Calculated properties

Q: What does PBEsol on r2SCAN geometries give for the point defect Rh_Al in RuAl (Pm-3m, cubic) (chemical potentials bounded by the elemental phases or spontaneous vacancy formation, competing compounds not considered) (remark: not checked against measurements)?
A: The solution energy of Rh under Ru-rich conditions, relative to bulk Rh is 0.94 eV and the solution energy of Rh under Al-rich conditions, relative to bulk Rh is 2.20 eV.

Task: estimate the r2SCAN+rVV10 result for Mg-doped wurtzite ZnS with Mg on 16.7% of cation sites (0 GPa, Zn₄₀Mg₈S₄₈ quasirandom supercell, single configuration).
Answer: Q_Bader(Zn), mean 0.97 e, Q_Bader(Mg), mean 1.67 e and Q_Bader(S), mean -1.09 e

Q: What does G0W0@ωB97X-D3(BJ)//ωB97X-D3(BJ) give for gaseous ZnEt(OiPr) (name: ethyl(isopropoxo)zinc)?
A: The E_B of occupied level 1 (numbered from the HOMO, degenerate levels grouped) is 9.5 eV.

Q: What does rev-vdW-DF2 give for an ordered monolayer of the phosphonic acid C11H23O3P (R-PO(OH)2 → RPO3H* + H*, R = undec-10-enyl, H* on a surface anion) on uncoated wurtzite-phase ZnO (10-10) (surface density 3.98 molecules per nm², 2 in each cell) (remark: this kind of calculation missed its lab check; a proton has passed between the heads, so the equation gives their average form)?
A: The film thickness from the topmost atom of the uncoated substrate to the topmost atom of the monolayer, ignoring hydrogen is 13.0 Å.

Q: What does hybrid DFT (HSE06) give for interstitial H near the interface of monoclinic ZrO2(001) on amorphous SiO2 (1.5 Å into the amorphous SiO2 from interface 1, bonded to 1 O at charge +1, bonded to 1 Si at charge -1) (remark: one site in one model; one charge is only metastable; includes a wider rearrangement of the stack; the H stays a proton, with its electrons on the stack's own atoms; not converged with the cell's size; its depth differs with its charge; this method missed its lab check; includes rebonding)?
A: The VBM-referenced vertical level of monoclinic ZrO₂, charge 0 to +1 is 3.70 eV, the structural relaxation energy after vertical charging, q = 0 to q = +1 is 1.65 eV and the configuration-coordinate difference ΔQ between the +1 and 0 charge states is 25.6 amu^½ Å.

Q: What does CCSD(T) with measured sublimation enthalpies and rev-vdW-DF2's formation energy of the solid give for the reaction Ni(dmap)2(g) + 9/2 AlH3(N(CH3)3)(g) → NiAl3(s) + 3/2 AlH2(dmap)(g) + 1/2 Hdmap(g) + 9/2 N(CH3)3(g) + 5 H2(g) (Hdmap: 1-dimethylamino-2-propanol, dmap: 1-dimethylamino-2-propoxide)?
A: The ΔH_rxn(298 K) is -2.74 eV.

Task: estimate the r2SCAN+rVV10 result for the reaction Si-O + HCl → Si-Cl + H-O of one molecule with one Si-O bond in amorphous phase of Si₄O₅N₂ (lowest identified by screening such bonds) (remark: barely checked against measurements; a learned potential made the glass; probably about 0.2 eV too low, to judge by coupled cluster on molecules).
Answer: reaction barrier measured from the free molecule and the empty glass 0.03 eV

Task: estimate the DFT (r2SCAN) result for vacancy-assisted Ca migration in NiSi (Pnma, orthorhombic) (at a Si lattice site with a paired Si vacancy, cell axes ordered b < a < c).
Answer: Bader charge on Ca at the saddle point 1.25 e, magnetic moment of Ca at the transition state 0 Bohr magnetons, relaxation volume at the saddle point 8.5 Å³, shortest Ca-Ni interatomic distance at the saddle point 2.55 Å and shortest Ca-Si interatomic distance at the saddle point 2.76 Å

Q: What does r2SCAN+rVV10 on rev-vdW-DF2 geometries give for an ordered monolayer of the sulfonic acid C12H26O3S (R-SO3H → RSO3* + H*, R = dodecyl, H* on a surface anion) on bare α-Al2O3(1-102) (remark: not checked against measurements; a small difference, which magnifies errors)?
A: The grafting energy per additional molecule between grafting densities of 2.74 and 4.11 nm⁻² (negative = favourable) is -4.8 eV.

Task: estimate the r2SCAN with a full core hole result for an O atom (neighbours Ga at 1.86 Å (which has 4 O), Ga at 1.87 Å (4 O), Zn at 2.32 Å (5 O), In at 2.42 Å (4 O); 3.23 Å from the defect) at an O vacancy (charge 0; the missing O was bonded to 1 In and 1 Ga; nearest metals Ga at 1.6 Å, In at 1.7 Å, Ga at 2.8 Å, Zn at 3.0 Å and Ga at 3.7 Å) in amorphous In-Ga-Zn oxide (In:Ga:Zn = 1:4:1) (1 eV broadening, energy scale calibrated to ZnO's measured peak) (remark: such values missed their lab check; a learned potential made the glass).
Answer: O K-edge absorption onset at a cross section of 0.25 Mb 532.37 eV, centre of gravity of the oxygen K-edge X-ray absorption spectrum over 528–548 eV 538.32 eV, oxygen K-edge absorption peak energy (1st of 2 peaks) 534.8 eV and O K-edge absorption peak energy (2nd of 2 peaks) 536.6 eV

Q: What does LAK ΔSCF on r2SCAN geometries give for a Zn atom (with a share of the trapped electrons; neighbours O at 1.96 and 2.08 Å; nearest metal Zn at 2.31 Å; 3.88 Å from the defect) at interstitial H (charge -1; as a hydroxyl; nearest metals Ga at 2.5 Å, Zn at 2.5 Å, Zn at 2.5 Å, Zn at 2.6 Å and Ga at 2.7 Å) in amorphous Ga-Zn-O with Ga:Zn = 2:1 (remark: not checked against measurements; a learned potential made the glass; metals trap two of the electrons; includes a lasting rearrangement of the glass; without the cell's charged background, about 0.2 eV higher per unit of positive charge)?
A: The core-electron binding energy shift ΔCEBE of Zn 2p from the Zn mean in the defect-free film is -0.23 eV.

Q: What does hybrid DFT (HSE06) give for a silicon vacancy with 4 added hydrogen atoms near the interface of Si₃N₄ on silicon(001) (distance from interface 1 into the Si: 1.2 Å) (remark: one site in one model; includes a wider rearrangement of the stack; its rebonding leaves an atom further out short of a bond; not checked against measurements)?
A: The passivation energy gain relative to 4 free H atoms (positive = bound), for charge 0 both with and without the added atoms is 11.31 eV and the energy released on binding 4 free H atoms, E_F = E_VBM of Si is 11.31 eV.

Q: What does HSE06 on r2SCAN+rVV10 geometries give for the wurtzite polymorph of AlN with As substituting for 2.08 of every 100 anions (no applied stress, Al₄₈N₄₇As supercell, polarity inversion in 48 f.u. via the lowest-energy unconstrained route found) (remark: not checked against measurements)?
A: The energy barrier for polarization reversal is 85.8 meV per formula unit.

Task: estimate the DFT (r2SCAN) result for a Ga atom (bonded to 4 O; 3.15 Å from the defect) at interstitial H (charge -1; as H on metal; nearest metals Zn at 1.8 Å, In at 1.9 Å, Ga at 2.6 Å, Ga at 3.0 Å and In at 3.0 Å) in amorphous In-Ga-Zn-O (In:Ga:Zn = 3:2:1) (remark: such values missed their lab check; a learned potential made the glass; usually not the lowest form at this charge).
Answer: NQCC C_Q for Ga-71 -11.6 MHz and asymmetry parameter η of the electric field gradient tensor 0.79

Q: What does DFT (r2SCAN) give for one impact of a neutral 25 eV Ne atom on β-Si₃N₄(0001), bare and reconstructed (0 K slab, normal-incidence trajectory whose line lies 1.78 Å from N 0.8 Å under the top and 0.46 Å from Si 1.9 Å under the top, taken at the projectile's force maximum) (remark: not checked against measurements; one trajectory, not a mean)?
A: The E_pot relative to the resting slab plus the isolated projectile is 15.20 eV.

Task: estimate the DFT (r2SCAN) result for Zn migration by the vacancy mechanism in cubic Sc2O3 (Ia-3) (path: the lowest for long-range travel, on Sc's site, paired with a vacancy of Sc, charge -4) (remark: the pair may not be bound; a rival form or path lies close; not checked against measurements).
Answer: minimum eigenvalue of ΔP_ij = P_ij(saddle) − ⟨P_ij(ground state)⟩, averaged over orientations, P being the elastic dipole tensor (positive for expansion) -7.4 eV, middle principal value of the elastic dipole difference between the transition state and the orientational average of the ground state, positive for expansion 2.5 eV and largest principal value of the saddle-point elastic dipole tensor relative to the orientationally averaged ground-state dipole tensor (positive for lattice expansion) 8.9 eV